Computed values

formula, space group, theory, result
triclinic C20H24N2O14Rb2, P-1, r2SCAN+rVV10, average Bader volume of Rb 26.4 Å³; average Bader volume of C 8.0 Å³; average Bader volume of O 18.2 Å³; average Bader volume of N 10.7 Å³; average Bader volume of H 3.8 Å³
tetragonal RhZnGe, I4/mmm, DFT-r2SCAN, average Bader volume of Rh 16.7 Å³; average Bader volume of Zn 12.6 Å³; average Bader volume of Ge 15.4 Å³
monoclinic Ni5Pt7, C2, DFT-r2SCAN, average Bader volume of Ni 10.3 Å³; average Bader volume of Pt 16.0 Å³
tetragonal Sc2MgZn, P4/mmm, DFT-r2SCAN, average Bader volume of Sc 14.9 Å³; average Bader volume of Mg 24.0 Å³; average Bader volume of Zn 29.8 Å³
LiNb8O14, Pbam, DFT-r2SCAN, average Bader volume of Li 5.0 Å³; average Bader volume of Nb 11.1 Å³; average Bader volume of O 13.3 Å³
triclinic NiAsO3, P1, r2SCAN+U, average Bader volume of Ni 9.6 Å³; average Bader volume of As 11.5 Å³; average Bader volume of O 13.0 Å³
hexagonal HoCo3B2, P6/mmm, DFT-r2SCAN, average Bader volume of Ho 13.6 Å³; average Bader volume of Co 11.1 Å³; average Bader volume of B 8.4 Å³
tetragonal TiPd3In2, P4/mmm, DFT-r2SCAN, average Bader volume of Ti 9.8 Å³; average Bader volume of Pd 19.2 Å³; average Bader volume of In 17.0 Å³
tetragonal Sr2Pt3AuBi4, P-4m2, r2SCAN+rVV10, average Bader volume of Sr 20.6 Å³; average Bader volume of Pt 28.1 Å³; average Bader volume of Au 26.1 Å³; average Bader volume of Bi 26.6 Å³
triclinic Sr4Co3C5, P-1, DFT-r2SCAN, average Bader volume of Sr 19.4 Å³; average Bader volume of Co 20.0 Å³; average Bader volume of C 15.7 Å³
LiAgHg2Br6, R-3, r2SCAN+rVV10, average Bader volume of Li 3.8 Å³; average Bader volume of Ag 19.4 Å³; average Bader volume of Hg 25.4 Å³; average Bader volume of Br 33.3 Å³
monoclinic Fe2VBr8, C2/m, r2SCAN+U+rVV10, average Bader volume of Fe 12.3 Å³; average Bader volume of V 11.6 Å³; average Bader volume of Br 35.8 Å³